Computed values

compound & symmetry & theory & remark & formation energy from the elements [eV per atom] \\
\hline
K3Ba6SbAs2O3 & C2/m & LAK & doubtful: it includes the strain energy of another functional's geometry & -1.6 \\
Sr$_{2}$TcO$_{4}$ & I4/mmm & r²SCAN & - & -2.6 \\